First-principles data

As₂S₂Se, point defect P(As) (site 2 of 2) in a sheet, 1 in 8 / WC (remark: doubtful) / electron affinity χ 3.35 eV
hexagonal NiCl₂ (#186), 2D sheet, 3 layers / rVV10 / electron affinity χ 5.71 eV